rev-vdW-DF2//r2SCAN+rVV10 run on Si(100) (2×1) surface with two H per dimer, one on each dimer atom, reaction Si-H* + Ni(acac)2 → Si-Ni(acac)* + Hacac (ligand exchange on a hydrogen-ended surface), in-plane supercell area 1.18 nm² (remark: not checked against measurements) finished: E_ads of the unreacted molecule (negative = bound) = -0.66 eV, reaction energy with both reactants and products at infinite separation = 0.47 eV, reaction energy to the adsorbed product state, referenced to the separated reactants, before desorption = -0.09 eV, product desorption energy = 0.56 eV
r2SCAN on HSE06 geometries run on periclase (MgO), N–N complex (N_O–N_O), charge +1, spin 1/2, about D2h symmetry, nucleus: O with 6 Mg at 1.95 to 2.14 Å, 3.16 Å from the atom with the most spin, mean of 4 alike (remark: this charge is never the stable one; in a test radical the isotropic part was over 25% off the all-electron value) finished: isotropic hyperfine parameter a for ¹⁷O = 0.89 MHz, uniaxial hyperfine constant b of the oxygen-17 nucleus (A∥ = a + 2b) = -0.12 MHz
PBE0-D3(BJ)/SMD//B3LYP-D4 with no outer waters and a literature proton hydration energy run on one-electron reduction of aqueous [Ce(C10H12N2O8)(H2O)2] to [Ce(C10H12N2O8)(H2O)2]⁻, ligand, in any protonation state: ethylenediaminetetraacetate (remark: the same calculation in ωB97M-V/SMD missed its lab check; the method's mean absolute error on like measurements is 0.38 V) finished: standard-state reduction potential referenced to SHE = 0.95 V
r2SCAN run on ruthenium at the Σ5 (210)[001] symmetric tilt grain boundary in bcc tungsten, solute at the most compressed W site of the GB, 1 atom per 0.90 nm² (remark: this method missed its lab check) finished: impurity segregation energy with respect to the substitutional position in bulk W (negative = attractive) = -1.05 eV
HSE06 run on P on Si's site with added H near the interface of SiO2 on Si(001) (model 3), 7.7 Å into the Si from interface 1 (remark: one site in one model; shallow levels aren't counted; the passivant doesn't stay bonded at the defect; its depth differs with its charge) finished: q(EF = E_VBM), Si = 2 e, equilibrium defect charge for the Fermi level at EC of Si = 0.00 e
r2SCAN with semicore states run on a-InGaO (In:Ga = 1:5), O atom (bonded to 3 Ga at 1.83 to 1.90 Å), quenched sample no. 4, free of defects (remark: such values missed their lab check; a learned potential made the glass) finished: C_Q(¹⁷O) = 5.92 MHz
PBEsol on r2SCAN geometries run on Nb2N (P-31m), dissolved Ti, rich limits set by the pure elements or spontaneous vacancies, ignoring other compounds (remark: not checked against measurements) finished: equilibrium Ea for interstitial diffusion from the ground-state site, Nb-rich = 7.32 eV, equilibrium Ea for interstitial diffusion from the ground-state site, N-rich = 8.93 eV
LAK on r2SCAN geometries run on amorphous multicomponent oxide with In, Ga and Zn cations in a mole ratio of 2:3:1, O atom (of a hydroxyl; neighbours Ga at 1.94 Å (which has 5 O), Zn at 2.04 Å (6 O); H at 0.981 Å; 0.98 Å from the defect) at interstitial H (charge -1; as a hydroxyl; nearest metals Ga at 2.4 Å, Zn at 2.6 Å, In at 2.8 Å, Ga at 3.0 Å and Ga at 3.1 Å) (remark: such values missed their lab check; a learned potential made the glass; metals trap two of the electrons, and in HSE06 such forms are almost never as stable as charge +1; includes a lasting rearrangement of the glass) finished: C_Q(¹⁷O) = -5.72 MHz, ηQ = 0.55
r2SCAN molecular dynamics run on pristine (100) facet of TiN, one impact of a neutral 25 eV Ar atom, normal incidence, impact line 1.08 Å from a top N atom and 1.12 Å from a Ti atom 0.2 Å below the top, slab at 0 K (remark: one trajectory, not a mean) finished: final kinetic energy of the remaining atoms after 302 fs = 7.85 eV, change in potential energy ΔU at the end of the trajectory, t = 302 fs = 6.25 eV, energy extracted by the damping forces emulating the rest of the solid over the whole 302 fs run = 7.56 eV
r2SCAN + T-matrix and Boltzmann transport run on diamond (C), substitutional Sr, q = +1, S = 3/2, without phonon–carrier scattering, n_def = 1×10²⁰ cm⁻³ (remark: this method missed its lab check on dopants that give free carriers; leaves out scattering by the defect's spin or reorientation) finished: thermal conductivity (lattice part, 200 K) = 515 W m⁻¹ K⁻¹, thermal conductivity (lattice part, 400 K) = 369 W m⁻¹ K⁻¹, thermal conductivity (lattice part, 600 K) = 343 W m⁻¹ K⁻¹
HSE06 ΔSCF on r2SCAN+rVV10 geometries run on hydroxylated (001) face of monoclinic-phase ZrO2 bearing 7.5 bridging OH groups per square nanometer, surface O atom (bonded to 2 Zr, and to Al of the adsorbate; 0.2 Å below the adsorbate-free surface's top heavy atom) beside the adsorbed product of the step O-H* + AlMe2(OiPr) → O-AlMe(OiPr)* + CH4, coverage = 0.93/nm2 (remark: its lab check passed, but had no case like this; the product may have lower forms) finished: EB(O 1s) (adsorbate-free surface E_vac = 0, calibrated to one experimental line) = 535.47 eV, O 1s CLS relative to the substrate component = 0.42 eV
r2SCAN ΔSCF on r2SCAN+rVV10 geometries run on monoclinic HfO2(001) after fluorination, with 7.6 F atoms/nm² in bridge sites, surface Hf atom (bonded to 4 O and 2 F, and to N of the adsorbate; 1.0 Å below the adsorbate-free surface's top heavy atom) beside intact adsorbed HNMe2, coverage = 0.95/nm2 (remark: its lab check passed, but had no case like this; one of several forms of this termination; the surface is metastable, as it has a lower form; its calibration, in a metal, may not carry over; less sure for a transition metal in a compound) finished: EB(Hf 4f7/2) (adsorbate-free surface E_vac = 0, calibrated to one experimental line) = 22.54 eV
HSE06 on r2SCAN+rVV10 geometries run on lanthanum and niobium co-doped ZrO2, antipolar orthorhombic phase (Pbca), at 6.25% and 6.25% of cation sites, respectively, epitaxially strained to the (001) plane of the polar phase at 0% biaxial strain, in its own lowest-energy orientation, single Zr28La2Nb2O64 SQS (remark: not checked against measurements) finished: HOMO energy relative to the polar Pca2_1 film, anion-aligned = -0.05 eV, conduction-band offset relative to the polar Pca21 film (anion-aligned) = -0.10 eV
transition-state theory on HSE06-D3(BJ)//r2SCAN+rVV10 run on H-covered InN(000-1) surface, reaction InCH3(g) + H* → InH(CH3)* (insertion in a surface bond) at a surface N atom, H on 3 of every 4 surface atoms, 1.30 nm² slab cell (remark: not checked against measurements) finished: log₁₀ of the rate of crossing the barrier from the gas, per free site, in s⁻¹, at p = 1 Torr and T = 400 °C = 0.8, log₁₀ of the rate of crossing the barrier from the gas, per free site, in s⁻¹, at p = 1 Torr and T = 550 °C = 1.2, log₁₀ of the rate of crossing the barrier from the gas, per free site, in s⁻¹, at p = 1 Torr and T = 700 °C = 1.4, log10(k/s⁻¹) from the adsorbed state at 400 °C = 0.9, log10(k/s⁻¹) from the adsorbed state at 550 °C = 3.2, log10(k/s⁻¹) from the adsorbed state at 700 °C = 4.7
r2SCAN+rVV10 run on otherwise clean GaN(10-10), reaction CH3* + H* → CH4(g) (recombinative desorption) at two bonded surface atoms (In-CH3 and N-H), 1.32 nm² cell finished: net Bader charge of the reacting In atom at the saddle point = 1.61 e, net Bader charge of the reacting N atom at the saddle point = -1.59 e, net Bader charge of the reacting H atom at the saddle point = 0.35 e, net Bader charge of the reacting C atom at the saddle point = -0.42 e
BEEF-vdW on rev-vdW-DF2 geometries run on bare Cu(110), ordered monolayer of the phosphonic acid C18H39O3P (R-PO(OH)2 → RPO3H* + ½ H2, R = octadecyl), 3.72 molecules per nm², 1 per cell (remark: not checked against measurements; a thicker slab binds a little more weakly) finished: reaction energy per molecule relative to the uncoated surface and gas-phase molecules (negative = favorable) = -2.50 eV